{"compound": "Au3La", "space_group": "Fm-3m", "system": "constrained to the Mg3La lattice", "method": "vdW-DF-cx", "lowest optical phonon at the zone centre (negative if imaginary) [cm⁻¹]": 19.68}
{"compound": "TiGeO4", "space_group": "Cmmm", "method": "MACE-MPA-0 (machine-learned potential)", "lowest optical phonon at the zone centre (negative if imaginary) [cm⁻¹]": 107.7}